Relaxed structures from a DFT study of an O vacancy near the interface of amorphous HfO2 on amorphous In2O3

They can include metastable forms and reference structures, such as a clean host or a free molecule. Learned potentials proposed many of the starting structures, and made any amorphous part.

A periodic cell (Hf40In52O157, charge +2), relaxed in r2SCAN:
249
Lattice="11 0 0 0 11 0 0 0 26.2338" pbc="T T T"
O 10.89 9.53 0.001
Hf 7.705 8.206 0.174
O 5.85 9.525 0.229
Hf 5.506 5.54 0.268
O 9.513 7.195 0.25
O 10.951 4.633 0.459
O 3.846 6.532 0.547
In 9.824 0.261 0.62
O 1.065 0.878 0.558
In 1.771 5.761 0.625
O 7.717 0.934 0.755
O 2.701 3.733 0.98
O 2.803 9.712 1.101
In 5.717 0.4 1.365
In 0.757 2.94 1.392
In 4.345 8.359 1.438
O 3.776 1.329 1.571
O 8.662 9.408 1.627
O 6.494 7.323 1.687
O 9.9 2.025 1.873
In 10.673 8.361 1.873
In 7.914 2.881 2.027
O 5.55 4.671 2.053
O 1.454 7.314 2.132
In 2.121 0.188 2.412
O 6.075 2.072 2.657
In 4.162 3.127 2.656
O 1.024 4.817 2.916
O 8.185 4.692 3.141
O 0.175 10.23 3.054
O 5.6 10.174 3.164
O 1.383 1.99 3.287
In 7.442 9.134 3.252
In 6.411 5.982 3.432
O 4.232 7.491 3.407
In 10.124 5.348 3.572
O 9.829 7.439 3.64
In 2.336 6.472 3.81
In 10.297 1.433 3.874
O 8.247 1.942 4.101
O 3.495 4.53 4.167
O 2.706 10.543 4.426
In 6.337 0.919 4.521
O 6.985 7.63 4.538
O 4.332 2.012 4.649
O 10.401 3.441 4.696
In 1.542 3.645 4.673
In 4.266 9.023 4.857
O 7.873 10.369 4.891
In 0.819 9.618 4.986
O 2.233 8.078 5.324
In 8.281 3.613 5.418
O 6.408 5.034 5.399
O 1.273 5.616 5.616
In 8.816 7.503 5.564
O 10.744 0.478 5.666
In 4.806 3.721 5.747
O 9.239 5.504 5.737
In 3.186 0.876 6.018
O 5.133 10.647 6.108
O 6.622 2.427 6.186
O 10.28 8.854 6.296
O 1.843 2.613 6.462
In 9 10.601 6.571
O 4.609 7.824 6.664
In 2.632 6.772 7.027
In 10.751 4.971 7.095
O 4.193 5.069 7.248
In 6.02 6.25 7.169
O 7.571 7.822 7.242
O 9.666 3.064 7.391
In 0.335 1.527 7.523
O 1.938 10.894 7.484
O 4.083 2.038 7.695
In 6.032 1.277 7.785
In 5.836 9.207 7.834
O 7.478 10.728 8.042
O 1.609 5.123 8.164
In -0.001 8.796 8.315
O 10.169 6.637 8.352
O 10.208 10.908 8.354
In 2.95 3.624 8.459
O 7.306 5.089 8.593
O 1.74 7.804 8.659
O 4.869 10.753 8.944
In 2.937 0.536 9.185
In 8.216 7.067 9.172
O 5.922 7.54 9.167
O 1.491 2.127 9.332
In 8.709 3.407 9.298
O 6.644 2.296 9.531
O 10.484 4.331 9.844
In 0.802 6.049 9.821
O 9.494 8.801 9.79
In 8.676 10.757 9.983
O 4.025 4.043 10.179
In 6.025 4.375 10.154
O 9.347 1.742 10.579
In 5.656 0.683 10.751
O 6.719 9.889 10.876
O 3.624 0.875 11.14
In 0.376 2.867 11.067
O 7.838 4.186 11.244
In 5.611 7.889 11.22
O 7.899 7.19 11.259
O 3.445 7.305 11.416
O 1.617 4.746 11.514
O 0.362 7.152 11.483
O 5.71 5.774 11.734
In 9.599 8.232 11.916
In 3.648 5.258 11.963
O 9.004 10.279 12.113
In 8.264 2.513 12.38
O 6.634 1.196 12.465
In 1.93 7.997 12.639
O 1.126 1.744 12.769
O 10.186 3.61 12.789
In 7.655 5.722 12.787
In 3.213 1.973 12.857
In 0.134 5.433 12.982
O 4.367 3.619 13.154
O 5.845 8.59 13.21
In 7.084 10.25 13.171
O 0.18 9.037 13.34
O 9.483 6.722 13.506
O 3.242 9.115 13.707
In 10.202 10.806 13.716
O 9.252 1.598 14.009
O 7.197 3.527 14.113
O 4.043 6.068 14.215
O 1.353 4.185 14.369
O 1.086 6.743 14.375
O 3.744 0.96 14.575
Hf 0.151 2.642 14.566
O 6.723 6.048 14.613
O 8.854 9.318 14.696
Hf 5.373 4.341 14.816
Hf 4.617 8.082 14.839
In 2.295 10.47 14.948
O 6.923 0.334 15.115
O 0.531 0.553 15.149
Hf 10.484 8.016 15.21
Hf 2.445 5.552 15.529
Hf 7.943 2.24 15.597
O 9.665 3.628 15.617
O 1.23 8.851 15.778
O 3.568 3.901 15.918
O 6.305 8.475 15.867
Hf 4.958 0.65 16.227
O 5.906 2.634 16.226
O 3.925 9.768 16.192
O 9.329 6.521 16.286
O 3.38 7.216 16.378
Hf 7.226 6.826 16.472
Hf 8.082 10.082 16.524
O 9.157 0.84 16.55
O 0.897 2.459 16.587
O 5.727 5.379 16.719
O 10.066 9.386 16.918
Hf 9.43 4.697 17.294
O 1.686 5.106 17.344
Hf 0.099 0.793 17.43
O 8.045 3.219 17.471
Hf 2.317 8.546 17.459
O 6.297 10.774 17.491
O 3.653 1.227 17.605
Hf 2.557 3.162 17.651
O 7.874 8.363 17.794
O 1.557 10.453 17.875
Hf 6.259 4.003 18.014
O 0.672 7.52 18.137
O 7.7 5.614 18.237
O 4.4 3.486 18.538
O 10.616 4.457 18.809
Hf 9.938 8.636 18.838
O 8.493 10.402 18.809
O 10.081 1.593 19.036
O 1.498 1.71 18.952
Hf 6.576 9.703 19.146
O 3.182 9.084 19.265
Hf 2.939 0.196 19.389
Hf 1.203 5.858 19.382
O 5.841 7.868 19.396
O 3.141 6.323 19.54
O 2.137 3.934 19.626
O 9.088 7.189 19.908
O 4.986 10.787 19.883
O 6.146 4.498 20.07
Hf 0.248 2.952 20.152
Hf 7.164 6.426 20.214
O 10.516 9.929 20.251
Hf 8.946 0.626 20.427
Hf 4.098 3.701 20.516
Hf 4.038 7.67 20.545
O 7.216 1.825 20.584
O 0.525 7.446 20.658
O 3.665 1.74 20.781
O 7.196 10.266 21.051
O 0.297 4.936 21.192
O 1.936 10.781 21.21
O 9.59 2.509 21.345
O 8.43 5.158 21.303
Hf 5.634 0.811 21.536
O 5.5 6.648 21.534
Hf 0.865 9.121 21.737
Hf 7.464 3.506 21.834
Hf 9.909 6.551 21.847
O 1.095 2.493 22.005
O 3.207 4.759 21.969
O 7.81 7.627 21.97
O 5.382 2.882 22.135
O 2.797 8.058 22.072
O 9.335 0.146 22.369
O 10.025 8.547 22.636
O 4.263 10.938 22.709
Hf 2.48 1.083 22.821
Hf 8.057 9.582 22.876
Hf 1.325 4.468 23.035
O 6.484 4.784 23.223
O 0.619 6.467 23.244
Hf 10.24 1.803 23.292
Hf 6.552 6.8 23.389
O 6.786 0.343 23.493
O 8.228 2.79 23.509
Hf 4.453 4.424 23.598
O 6.191 8.835 23.654
O 0.822 0.607 23.823
O 3 2.851 23.803
O 1.173 9.046 23.822
O 9.152 6.317 23.888
O 10.765 3.674 24.03
O 4.618 6.44 24.037
Hf 2.651 7.326 24.039
O 2.518 5.254 24.498
Hf 5.046 10.326 24.519
Hf 10.482 7.898 24.681
O 8.609 9.065 24.791
O 3.152 0.455 24.852
O 3.543 8.94 24.91
O 9.356 1.128 25.017
Hf 7.439 1.804 25.097
In 9.398 4.787 25.326
O 4.969 3.906 25.504
O 6.902 6.582 25.455
Hf 1.795 10.114 25.543
O 5.49 1.165 25.559
O 1.284 7.398 25.62
In 3.533 2.277 25.855
O 7.854 3.617 26.181

A periodic cell (Hf40In52O157, charge +1, net moment 1 μB), relaxed in r2SCAN:
249
Lattice="11 0 0 0 11 0 0 0 26.2338" pbc="T T T"
O 9.512 7.188 0.245
Hf 7.702 8.198 0.18
O 5.853 9.523 0.21
Hf 5.492 5.56 0.27
O 10.955 4.631 0.446
O 1.063 0.875 0.547
O 3.829 6.552 0.533
In 9.825 0.26 0.62
O 7.72 0.925 0.745
In 1.762 5.767 0.661
O 2.699 3.737 0.972
O 2.804 9.717 1.09
In 5.718 0.4 1.357
In 0.757 2.94 1.388
In 4.347 8.369 1.457
O 3.774 1.33 1.561
O 8.66 9.401 1.621
O 6.47 7.305 1.659
O 9.896 2.026 1.861
In 10.676 8.371 1.884
In 7.914 2.894 2.027
O 5.535 4.677 2.044
O 1.462 7.335 2.142
In 2.121 0.189 2.411
O 6.075 2.074 2.637
In 4.16 3.128 2.656
O 1.024 4.83 2.901
O 0.171 10.24 3.049
O 8.185 4.722 3.093
O 5.594 10.164 3.136
O 1.381 1.996 3.273
In 7.451 9.158 3.262
In 6.41 5.983 3.428
O 4.235 7.486 3.411
In 10.118 5.353 3.568
O 9.832 7.447 3.636
In 2.334 6.481 3.826
In 10.287 1.438 3.868
O 8.239 1.972 4.089
O 3.492 4.532 4.164
O 2.709 10.545 4.411
In 6.332 0.936 4.519
O 6.992 7.637 4.523
O 4.336 2.015 4.638
O 10.401 3.447 4.678
In 1.541 3.648 4.666
In 4.265 9.021 4.863
O 7.873 10.403 4.882
In 0.822 9.636 4.998
O 2.235 8.086 5.334
In 8.288 3.61 5.449
O 6.413 5.032 5.39
O 1.275 5.618 5.612
In 8.821 7.51 5.564
O 10.734 0.489 5.661
O 9.242 5.509 5.721
In 4.803 3.723 5.75
In 3.19 0.875 6.015
O 5.133 10.648 6.098
O 6.62 2.429 6.191
O 10.278 8.864 6.3
O 1.846 2.609 6.449
In 8.994 10.607 6.578
O 4.614 7.819 6.665
In 2.64 6.772 7.038
In 10.754 4.986 7.089
In 6.026 6.245 7.168
O 7.57 7.824 7.236
O 4.198 5.065 7.259
O 9.662 3.082 7.382
In 0.335 1.536 7.516
O 1.924 10.88 7.465
O 4.081 2.03 7.693
In 6.031 1.278 7.791
In 5.832 9.204 7.835
O 7.474 10.724 8.056
O 1.611 5.114 8.165
In 0.02 8.819 8.317
O 10.174 6.645 8.351
O 10.208 10.924 8.36
In 2.954 3.613 8.467
O 7.317 5.092 8.596
O 1.748 7.798 8.675
O 4.861 10.746 8.947
In 2.915 0.501 9.189
In 8.222 7.077 9.168
O 5.929 7.537 9.172
O 1.491 2.121 9.334
In 8.712 3.413 9.299
O 6.645 2.302 9.539
In 0.8 6.052 9.816
O 9.501 8.809 9.793
O 10.482 4.338 9.864
In 8.678 10.765 9.981
O 4.03 4.038 10.19
In 6.03 4.383 10.152
O 9.35 1.75 10.593
In 5.647 0.692 10.748
O 6.7 9.888 10.901
In 0.375 2.861 11.068
O 3.614 0.861 11.151
In 5.61 7.895 11.221
O 7.838 4.194 11.258
O 7.902 7.199 11.263
O 3.451 7.306 11.425
O 1.619 4.743 11.524
O 0.363 7.149 11.489
O 5.711 5.777 11.742
In 9.604 8.238 11.909
In 3.65 5.256 11.958
O 8.997 10.281 12.118
In 8.259 2.515 12.382
O 6.624 1.203 12.47
In 1.931 8.005 12.63
O 1.122 1.741 12.786
O 10.187 3.611 12.804
In 7.659 5.734 12.782
In 3.216 1.969 12.854
In 0.137 5.435 12.979
O 4.359 3.623 13.169
O 5.846 8.578 13.228
In 7.07 10.252 13.159
O 0.185 9.044 13.344
O 9.491 6.732 13.514
O 3.24 9.116 13.711
In 10.198 10.809 13.716
O 9.247 1.599 14.017
O 7.189 3.514 14.127
O 4.054 6.069 14.231
O 1.349 4.187 14.382
O 1.091 6.745 14.378
O 3.739 0.963 14.585
Hf 0.15 2.643 14.565
O 6.742 6.036 14.621
O 8.857 9.313 14.706
Hf 5.374 4.339 14.818
Hf 4.614 8.082 14.842
In 2.289 10.471 14.945
O 6.92 0.33 15.12
O 0.523 0.549 15.16
Hf 10.486 8.012 15.206
Hf 2.446 5.551 15.531
Hf 7.939 2.236 15.601
O 9.662 3.625 15.625
O 1.23 8.851 15.782
O 3.568 3.9 15.926
O 6.296 8.466 15.883
Hf 4.956 0.647 16.229
O 5.902 2.629 16.239
O 3.918 9.768 16.197
O 9.336 6.521 16.293
O 3.377 7.214 16.389
Hf 7.226 6.822 16.473
Hf 8.085 10.08 16.524
O 9.153 0.838 16.557
O 0.897 2.456 16.592
O 5.724 5.379 16.724
O 10.073 9.397 16.926
Hf 9.43 4.696 17.296
O 1.686 5.104 17.347
Hf 0.098 0.785 17.428
O 8.043 3.217 17.477
Hf 2.318 8.546 17.46
O 6.295 10.767 17.494
O 3.654 1.224 17.611
Hf 2.556 3.159 17.651
O 7.882 8.361 17.795
O 1.558 10.451 17.881
Hf 6.257 4 18.015
O 0.673 7.518 18.14
O 7.699 5.612 18.239
O 4.4 3.482 18.541
O 10.617 4.453 18.809
Hf 9.939 8.633 18.837
O 8.492 10.401 18.81
O 10.082 1.589 19.035
O 1.499 1.705 18.957
Hf 6.577 9.698 19.145
O 3.184 9.081 19.268
Hf 2.94 0.193 19.391
Hf 1.204 5.855 19.381
O 5.843 7.862 19.393
O 3.141 6.323 19.541
O 2.138 3.93 19.625
O 9.091 7.183 19.906
O 4.988 10.781 19.886
O 6.146 4.493 20.072
Hf 0.25 2.948 20.15
Hf 7.165 6.422 20.215
O 10.516 9.925 20.251
Hf 8.948 0.622 20.425
Hf 4.101 3.692 20.518
Hf 4.039 7.668 20.549
O 7.217 1.82 20.58
O 0.528 7.442 20.66
O 3.664 1.734 20.784
O 7.198 10.26 21.048
O 0.3 4.933 21.189
O 1.935 10.774 21.21
O 9.592 2.505 21.341
O 8.435 5.152 21.298
Hf 5.639 0.803 21.541
O 5.502 6.646 21.532
Hf 0.867 9.116 21.741
Hf 7.465 3.501 21.83
Hf 9.91 6.548 21.846
O 1.098 2.489 22.001
O 3.21 4.755 21.962
O 7.813 7.622 21.966
O 5.386 2.873 22.134
O 2.797 8.051 22.076
O 9.336 0.141 22.366
O 10.026 8.544 22.635
O 4.263 10.932 22.704
Hf 2.485 1.081 22.819
Hf 8.057 9.578 22.874
Hf 1.327 4.465 23.032
O 6.485 4.782 23.211
O 0.617 6.461 23.242
Hf 10.241 1.8 23.29
Hf 6.557 6.798 23.39
O 6.786 0.336 23.483
O 8.228 2.781 23.501
Hf 4.454 4.425 23.599
O 6.185 8.832 23.635
O 0.824 0.602 23.816
O 3.002 2.849 23.797
O 1.171 9.039 23.825
O 9.15 6.311 23.879
O 10.764 3.671 24.022
O 4.623 6.441 24.039
Hf 2.65 7.321 24.049
O 2.527 5.25 24.483
Hf 5.046 10.319 24.519
Hf 10.48 7.894 24.685
O 3.154 0.458 24.846
O 8.599 9.052 24.785
O 3.539 8.943 24.901
O 9.359 1.119 25.009
Hf 7.442 1.802 25.098
In 9.398 4.789 25.326
O 6.909 6.573 25.446
O 5.492 1.166 25.548
O 4.972 3.913 25.501
Hf 1.794 10.12 25.542
O 1.278 7.38 25.621
In 3.538 2.281 25.853
O 7.863 3.604 26.168
O 10.888 9.525 26.227

A periodic cell (Hf40In52O157, charge +1, net moment 1 μB), relaxed in r2SCAN:
249
Lattice="11 0 0 0 11 0 0 0 26.2338" pbc="T T T"
O 10.896 9.511 0.008
O 9.523 7.171 0.247
Hf 7.719 8.179 0.184
O 5.857 9.502 0.232
Hf 5.532 5.524 0.295
O 10.977 4.614 0.454
O 3.866 6.513 0.544
In 9.846 0.253 0.607
O 1.088 0.854 0.561
In 1.793 5.744 0.617
O 7.74 0.903 0.737
O 2.725 3.717 0.988
O 2.812 9.69 1.11
In 5.737 0.379 1.365
In 0.784 2.929 1.407
In 4.357 8.338 1.45
O 3.792 1.306 1.576
O 8.671 9.374 1.641
O 6.502 7.269 1.673
O 9.93 2.005 1.86
In 10.695 8.349 1.89
In 7.945 2.86 2.026
O 5.557 4.648 2.074
O 1.471 7.284 2.131
In 2.147 0.17 2.433
O 6.102 2.05 2.631
In 4.183 3.096 2.691
O 1.046 4.786 2.923
O 8.216 4.678 3.129
O 0.204 10.211 3.075
O 5.607 10.153 3.166
O 1.401 1.971 3.291
In 7.453 9.128 3.271
In 6.445 5.944 3.447
O 4.238 7.492 3.415
In 10.154 5.326 3.587
O 9.867 7.417 3.649
In 2.352 6.453 3.823
In 10.319 1.403 3.872
O 8.278 1.927 4.054
O 3.506 4.518 4.196
In 6.355 0.93 4.522
O 7.025 7.597 4.528
O 2.722 10.558 4.469
O 4.361 2.002 4.63
O 10.425 3.412 4.699
In 1.567 3.616 4.693
In 4.265 9.036 4.862
O 7.879 10.37 4.894
In 0.848 9.629 5.029
O 2.24 8.057 5.334
In 8.32 3.582 5.423
O 6.423 5.011 5.414
O 1.281 5.593 5.623
In 8.857 7.484 5.568
O 10.738 0.467 5.682
O 9.268 5.481 5.732
In 4.814 3.712 5.807
In 3.24 0.881 6.098
O 5.15 10.677 6.124
O 6.729 2.379 6.168
O 10.299 8.852 6.312
O 1.837 2.575 6.486
In 8.988 10.587 6.587
O 4.63 7.898 6.662
In 2.665 6.739 7.041
In 10.777 4.948 7.1
In 6.031 6.305 7.142
O 7.608 7.844 7.218
O 4.202 5.176 7.262
O 4.25 2.325 7.439
O 9.687 3.059 7.408
O 1.955 10.878 7.521
In 0.356 1.499 7.552
In 6.034 1.327 7.796
In 5.788 9.284 7.866
O 7.452 10.748 8.056
O 1.63 5.061 8.18
O 10.195 6.626 8.35
In 0.023 8.795 8.325
O 10.192 10.909 8.361
In 2.953 3.536 8.52
O 7.316 5.114 8.595
O 1.762 7.784 8.667
O 4.742 10.893 8.923
In 8.233 7.087 9.142
O 5.956 7.588 9.126
In 8.702 3.427 9.297
O 1.526 2.044 9.381
In 2.666 0.139 9.504
O 6.639 2.338 9.542
In 0.81 6.017 9.817
O 9.503 8.808 9.775
O 10.49 4.324 9.855
In 8.655 10.771 9.984
O 4.027 4.062 10.206
In 6.02 4.416 10.151
O 9.346 1.764 10.58
In 5.6 0.75 10.754
O 6.686 9.949 10.817
In 0.363 2.863 11.076
O 7.906 7.23 11.235
In 5.675 7.936 11.176
O 3.603 0.883 11.266
O 7.838 4.218 11.25
O 3.547 7.377 11.252
O 1.643 4.773 11.517
O 0.449 7.196 11.464
O 5.719 5.821 11.723
In 9.64 8.244 11.89
In 2.019 8.561 11.944
In 3.654 5.352 11.979
O 9.002 10.281 12.085
O 6.668 1.21 12.438
In 8.279 2.547 12.384
O 1.073 1.696 12.753
O 10.216 3.676 12.808
In 7.667 5.762 12.771
In 3.146 2.079 12.911
In 0.223 5.503 13.007
O 4.405 3.653 13.13
O 5.824 8.64 13.176
In 7.098 10.274 13.16
O 0.242 9.052 13.286
O 9.495 6.754 13.449
O 3.151 9.04 13.6
In 10.219 10.811 13.683
O 9.263 1.609 13.999
O 7.205 3.517 14.126
O 3.997 6.072 14.174
O 1.494 4.095 14.276
O 3.698 0.972 14.568
Hf 0.163 2.665 14.552
O 6.698 6.037 14.59
O 8.825 9.355 14.652
Hf 5.378 4.322 14.809
O 0.826 6.53 14.751
Hf 4.56 8.084 14.756
In 2.259 10.439 14.822
O 6.908 0.351 15.108
O 0.525 0.567 15.145
Hf 10.475 7.998 15.201
Hf 2.438 5.534 15.544
Hf 7.947 2.235 15.594
O 9.687 3.642 15.623
O 1.208 8.882 15.749
O 6.252 8.464 15.819
O 3.582 3.867 15.923
O 3.884 9.762 16.1
Hf 4.935 0.634 16.195
O 5.907 2.621 16.227
O 9.24 6.536 16.276
O 3.371 7.213 16.349
O 9.152 0.829 16.548
Hf 7.164 6.836 16.463
Hf 8.069 10.076 16.495
O 0.91 2.474 16.58
O 5.702 5.364 16.714
O 10.032 9.346 16.899
Hf 9.412 4.727 17.279
Hf 0.107 0.808 17.405
O 1.747 5.085 17.383
Hf 2.299 8.558 17.404
O 8.046 3.231 17.46
O 6.269 10.748 17.471
O 3.657 1.189 17.608
Hf 2.575 3.147 17.649
O 7.827 8.374 17.774
O 1.517 10.441 17.895
Hf 6.254 3.995 18.009
O 0.676 7.509 18.12
O 7.667 5.616 18.243
O 4.41 3.451 18.55
O 10.619 4.468 18.785
Hf 9.938 8.633 18.826
O 8.492 10.397 18.798
O 1.501 1.705 18.945
O 10.082 1.589 19.025
Hf 6.577 9.693 19.127
O 3.183 9.069 19.22
Hf 2.932 0.18 19.38
Hf 1.218 5.851 19.371
O 5.839 7.858 19.384
O 2.14 3.917 19.64
O 3.157 6.295 19.571
O 9.074 7.196 19.896
O 4.978 10.757 19.893
Hf 0.247 2.953 20.137
O 6.141 4.486 20.078
Hf 7.156 6.417 20.211
O 10.508 9.922 20.25
Hf 8.953 0.614 20.416
Hf 4.098 3.688 20.522
Hf 4.038 7.682 20.528
O 7.216 1.812 20.58
O 0.518 7.443 20.644
O 3.668 1.723 20.784
O 7.2 10.252 21.045
O 0.296 4.931 21.185
O 1.937 10.767 21.207
O 9.593 2.501 21.334
O 8.436 5.148 21.29
Hf 5.636 0.794 21.531
O 5.495 6.658 21.524
Hf 0.863 9.113 21.735
Hf 7.463 3.498 21.825
Hf 9.91 6.544 21.836
O 1.098 2.486 21.996
O 3.208 4.742 21.98
O 7.815 7.61 21.978
O 5.384 2.865 22.14
O 2.795 8.064 22.06
O 9.337 0.138 22.363
O 10.027 8.538 22.634
O 4.268 10.93 22.714
Hf 2.486 1.076 22.818
Hf 8.061 9.572 22.871
Hf 1.329 4.461 23.027
O 6.481 4.783 23.206
O 0.641 6.466 23.225
Hf 10.247 1.797 23.278
Hf 6.532 6.8 23.382
O 6.795 0.331 23.495
O 8.229 2.781 23.501
Hf 4.455 4.412 23.607
O 6.188 8.833 23.642
O 0.827 0.602 23.815
O 3.007 2.836 23.81
O 1.172 9.041 23.823
O 9.187 6.298 23.885
O 10.77 3.665 24.022
O 4.603 6.437 24.011
Hf 2.648 7.318 24.025
O 2.516 5.242 24.503
Hf 5.05 10.315 24.522
Hf 10.488 7.885 24.679
O 8.608 9.043 24.79
O 3.157 0.442 24.857
O 3.545 8.928 24.905
O 9.37 1.12 25.004
Hf 7.451 1.788 25.091
In 9.417 4.776 25.332
O 6.903 6.57 25.44
O 4.984 3.9 25.508
O 5.502 1.151 25.561
O 1.292 7.385 25.617
Hf 1.807 10.098 25.554
In 3.549 2.262 25.866
O 7.87 3.602 26.18

A periodic cell (Hf40In52O157, charge +2), relaxed in r2SCAN:
249
Lattice="11 0 0 0 11 0 0 0 26.2338" pbc="T T T"
O 10.899 9.524 0.002
Hf 7.713 8.2 0.179
O 5.857 9.52 0.227
Hf 5.509 5.537 0.274
O 9.52 7.191 0.253
O 10.959 4.631 0.46
O 3.85 6.534 0.546
In 9.835 0.258 0.612
O 1.082 0.87 0.556
In 1.777 5.76 0.637
O 7.731 0.92 0.741
O 2.712 3.733 0.984
O 2.812 9.705 1.107
In 5.728 0.396 1.359
In 0.772 2.936 1.389
In 4.358 8.357 1.444
O 3.786 1.324 1.57
O 8.67 9.402 1.63
O 6.501 7.317 1.691
O 9.92 2.021 1.857
In 10.68 8.362 1.876
In 7.935 2.873 2.016
O 5.545 4.674 2.059
O 1.458 7.313 2.144
In 2.137 0.187 2.416
O 6.092 2.071 2.632
In 4.174 3.12 2.671
O 1.03 4.815 2.917
O 0.186 10.231 3.058
O 8.182 4.68 3.166
O 5.608 10.165 3.159
O 1.393 1.988 3.287
In 7.453 9.124 3.256
In 6.388 5.982 3.446
O 4.243 7.485 3.413
In 10.132 5.353 3.572
O 9.824 7.441 3.639
In 2.347 6.464 3.819
In 10.315 1.419 3.864
O 8.271 1.92 4.054
O 3.496 4.526 4.19
O 2.713 10.548 4.441
In 6.355 0.923 4.5
O 6.985 7.625 4.545
O 4.355 2.011 4.616
O 10.404 3.435 4.692
In 1.546 3.642 4.677
In 4.275 9.034 4.854
O 7.879 10.36 4.895
In 0.827 9.614 4.989
O 2.238 8.074 5.326
In 8.282 3.62 5.36
O 6.386 5.034 5.41
O 1.264 5.615 5.621
In 8.816 7.501 5.568
O 10.755 0.472 5.67
O 9.239 5.501 5.735
In 4.8 3.703 5.794
In 3.221 0.894 6.023
O 6.693 2.415 6.142
O 5.15 10.671 6.105
O 10.284 8.85 6.296
O 1.839 2.606 6.468
In 9.006 10.602 6.572
O 4.615 7.876 6.667
In 2.635 6.774 7.034
In 10.751 4.967 7.091
In 6.011 6.283 7.153
O 7.574 7.839 7.246
O 4.174 5.145 7.26
O 9.695 3.061 7.413
In 0.339 1.527 7.523
O 4.206 2.242 7.496
O 1.977 10.92 7.501
In 6.064 1.319 7.757
In 5.83 9.251 7.835
O 7.482 10.745 8.047
O 1.601 5.111 8.174
In 10.973 8.768 8.319
O 10.159 6.631 8.361
O 10.222 10.899 8.359
In 2.957 3.621 8.456
O 7.296 5.111 8.593
O 1.735 7.81 8.663
O 4.841 10.867 8.898
In 8.198 7.077 9.175
O 5.909 7.585 9.165
In 2.864 0.455 9.274
O 1.518 2.118 9.343
In 8.714 3.419 9.301
O 6.655 2.319 9.519
In 0.802 6.045 9.827
O 9.479 8.803 9.8
O 10.482 4.334 9.873
In 8.671 10.762 9.987
In 6.021 4.387 10.143
O 4.028 3.993 10.193
O 9.346 1.742 10.582
In 5.648 0.726 10.729
O 6.688 9.921 10.855
In 0.379 2.867 11.075
O 3.61 0.807 11.183
O 7.831 4.196 11.246
In 5.594 7.899 11.218
O 7.878 7.204 11.264
O 3.432 7.3 11.411
O 1.618 4.746 11.522
O 0.35 7.15 11.485
O 5.697 5.779 11.72
In 9.587 8.229 11.925
In 3.645 5.251 11.965
O 8.976 10.274 12.124
In 8.263 2.523 12.382
O 6.613 1.224 12.455
In 1.921 7.988 12.644
O 1.131 1.746 12.768
O 10.184 3.603 12.796
In 7.641 5.729 12.784
In 3.213 1.969 12.871
In 0.125 5.428 12.984
O 4.372 3.611 13.154
O 5.838 8.596 13.205
In 7.048 10.273 13.152
O 0.171 9.033 13.342
O 9.473 6.713 13.505
O 3.238 9.1 13.71
In 10.175 10.79 13.737
O 9.246 1.595 14.007
O 7.199 3.531 14.12
O 4.035 6.058 14.208
O 1.349 4.178 14.37
O 1.079 6.736 14.376
O 3.742 0.951 14.581
Hf 0.149 2.633 14.567
O 6.703 6.056 14.607
O 8.856 9.296 14.71
Hf 5.371 4.336 14.82
Hf 4.619 8.07 14.838
In 2.292 10.46 14.947
O 6.922 0.326 15.107
O 0.527 0.544 15.144
Hf 10.485 8.007 15.219
Hf 2.441 5.543 15.528
Hf 7.942 2.235 15.599
O 9.665 3.618 15.622
O 1.232 8.843 15.78
O 3.568 3.895 15.917
O 6.302 8.47 15.87
Hf 4.958 0.641 16.231
O 5.905 2.626 16.227
O 3.923 9.759 16.193
O 9.33 6.512 16.285
O 3.381 7.206 16.376
O 9.156 0.832 16.545
Hf 7.227 6.822 16.471
Hf 8.083 10.073 16.525
O 0.901 2.446 16.586
O 5.731 5.372 16.718
O 10.073 9.39 16.927
Hf 9.43 4.69 17.297
O 1.685 5.096 17.344
Hf 0.1 0.781 17.43
O 8.045 3.211 17.474
Hf 2.325 8.539 17.459
O 6.301 10.767 17.49
O 3.656 1.22 17.607
Hf 2.557 3.153 17.652
O 7.878 8.356 17.79
O 1.563 10.445 17.875
Hf 6.26 3.997 18.016
O 0.676 7.513 18.134
O 7.701 5.609 18.237
O 4.402 3.482 18.537
O 10.618 4.451 18.81
Hf 9.946 8.63 18.843
O 8.495 10.394 18.81
O 10.084 1.586 19.033
O 1.5 1.702 18.953
Hf 6.579 9.697 19.147
O 3.188 9.078 19.265
Hf 2.942 0.189 19.392
Hf 1.205 5.852 19.381
O 5.845 7.862 19.395
O 3.143 6.321 19.537
O 2.14 3.928 19.625
O 9.089 7.185 19.909
O 4.991 10.782 19.883
O 6.147 4.492 20.071
Hf 0.252 2.946 20.151
Hf 7.167 6.421 20.217
O 10.522 9.927 20.252
Hf 8.95 0.62 20.427
Hf 4.103 3.693 20.516
Hf 4.042 7.664 20.546
O 7.221 1.819 20.583
O 0.525 7.444 20.654
O 3.669 1.733 20.782
O 7.199 10.259 21.052
O 0.303 4.932 21.191
O 1.942 10.774 21.211
O 9.596 2.503 21.342
O 8.436 5.152 21.301
Hf 5.64 0.804 21.537
O 5.505 6.645 21.534
Hf 0.871 9.116 21.741
Hf 7.468 3.501 21.833
Hf 9.913 6.547 21.848
O 1.102 2.488 22.003
O 3.213 4.754 21.967
O 7.815 7.62 21.973
O 5.387 2.875 22.135
O 2.799 8.052 22.072
O 9.34 0.14 22.368
O 10.031 8.543 22.637
O 4.27 10.931 22.708
Hf 2.488 1.079 22.822
Hf 8.064 9.576 22.877
Hf 1.332 4.464 23.033
O 6.489 4.78 23.22
O 0.625 6.463 23.242
Hf 10.249 1.798 23.288
Hf 6.556 6.797 23.392
O 6.794 0.339 23.491
O 8.237 2.788 23.507
Hf 4.458 4.421 23.599
O 6.196 8.832 23.651
O 0.83 0.6 23.82
O 3.007 2.846 23.804
O 1.178 9.04 23.826
O 9.159 6.312 23.889
O 10.774 3.669 24.029
O 4.622 6.438 24.034
Hf 2.656 7.321 24.042
O 2.526 5.249 24.495
Hf 5.052 10.321 24.519
Hf 10.488 7.892 24.684
O 8.614 9.058 24.792
O 3.16 0.451 24.852
O 3.549 8.937 24.911
O 9.366 1.123 25.009
Hf 7.447 1.796 25.092
In 9.409 4.779 25.323
O 4.976 3.905 25.504
O 6.906 6.579 25.457
Hf 1.805 10.11 25.547
O 5.498 1.162 25.555
O 1.289 7.389 25.624
In 3.543 2.274 25.858
O 7.864 3.611 26.179
